{"compound": "amorphous 50.3SnO2·38ZnO·11.7In2O3", "method": "r2SCAN with HSE06's shift", "remark": "a learned potential made the glass", "refractive index at a wavelength of 633 nm": 2.087}
{"compound": "amorphous 57ZnO·31.3SnO2·11.7Ga2O3", "method": "r2SCAN with HSE06's shift", "remark": "a learned potential made the glass", "refractive index at a wavelength of 633 nm": 2.021}
{"compound": "amorphous Zn75Si14Ga11 oxide", "method": "r2SCAN with HSE06's shift", "remark": "a learned potential made the glass", "refractive index at a wavelength of 633 nm": 1.902}
{"compound": "a-Si33C61H6 (2.788 g/cm3)", "method": "r2SCAN with HSE06's shift", "remark": "a learned potential made the glass; this method failed a lab check: refractive index", "refractive index at a wavelength of 633 nm": 2.824}